Computed values

Q: What does r2SCAN with HSE06's shift give for a-B₀.₄₃K₀.₃Si₀.₁₈Al₀.₀₉Ox (remark: a learned potential made the glass)?
A: The theoretical Tauc gap is 6.70 eV and the refractive index at 633 nm is 1.499.

Q: What does r2SCAN+rVV10 give for a-SiCNH (atomic ratio Si:C:N:H = 58:14:13:15, density 2.523 g/cm³) (remark: a learned potential made the glass)?
A: The elastic modulus is 157 GPa, the average bond length is 2.045 Å, the E_form is -0.0834 eV atom⁻¹ and the hydrostatic pressure P is 1.9 GPa.

Task: estimate the r2SCAN result for a-Ta₀.₈₂La₀.₁₂Nb₀.₀₆Ox (remark: a learned potential made the glass).
Answer: static dielectric constant 21.0

Task: estimate the r2SCAN+rVV10 result for amorphous Ge25Sb10Se65 (remark: a learned potential made the glass).
Answer: mass density (ρ) 4.407 g/cm^3, elastic modulus 16.0 GPa, mean coordination number 2.61, average bond length 2.438 Å and E_form -0.206 eV atom⁻¹

Q: What does r2SCAN+rVV10 give for a-Al₀.₇₃Si₀.₂₇Ox (remark: a learned potential made the glass)?
A: The mass density (ρ) is 2.919 g/cm^3, the elastic modulus is 128 GPa, the cation coordination number (mean) is 4.41, the average bond length is 1.768 Å and the E_form is -3.12 eV atom⁻¹.

Task: estimate the r2SCAN result for amorphous hafnium magnesium oxynitride (Hf₀.₆₇Mg₀.₃₃O₁.₃₆₄N₀.₂₀₄) (remark: a learned potential made the glass).
Answer: static dielectric constant 17.8

Task: estimate the a learned potential result for amorphous As41Te40.1S18.9.
Answer: mass density (ρ) 4.770 g/cm^3, number of atoms per unit volume 32.66 atoms/nm³ and mean coordination number 2.51

Q: What does r2SCAN give for amorphous Hf61Ba39 oxide (remark: a learned potential made the glass)?
A: The static dielectric constant is 15.9.

Q: What does HSE06 give for amorphous Ge33S67 (remark: a learned potential made the glass)?
A: The theoretical Eg excluding tail states is 2.94 eV.

Task: estimate the r2SCAN with HSE06's shift result for amorphous indium tin oxide (Sn/(In+Sn) = 0.49) (remark: a learned potential made the glass).
Answer: refractive index at 633 nm 2.138

Q: What does r2SCAN+rVV10 give for a-Al₀.₇Si₀.₁₄Hf₀.₀₉Y₀.₀₇Ox (remark: a learned potential made the glass)?
A: The mass density (ρ) is 3.928 g/cm^3, the elastic modulus is 144 GPa, the cation coordination number (mean) is 4.79, the average bond length is 1.877 Å and the E_form is -3.27 eV atom⁻¹.

Task: estimate the r2SCAN result for amorphous aluminum barium oxynitride (Al₀.₇Ba₀.₃O₀.₈₂₂N₀.₃₅₂) (remark: a learned potential made the glass).
Answer: static dielectric constant 11.0